Computed values

reaction Mo(CH2CHCH2)Cp(CO)2* → Mo(CH2CHCH)Cp(CO)2* + H* on Mo(110) precovered with 9.1 CO per nm², slab cell with a surface area of 1.75 nm² by RPBE//rev-vdW-DF2 (remark: any barrier to entering the layer is left out) => energy of the transition state relative to the gas-phase reactant 1.79 eV